First-principles data

According to r2SCAN+rVV10, Ga₃AgSc₂ (space group P3m1) (lattice parameters set to Sc₂CuGa₃ values) has a density of states N(E) averaged over approximately E_F ± 0.2 eV of 0.252 states/eV per atom.
At the PET-OMat-S (machine-learned potential) level, SnSiC (space group P3̄m1) (lattice parameters set to GeSiC values) (remark: without LO-TO splitting) shows a top zone-centre optical mode of 964 cm-1.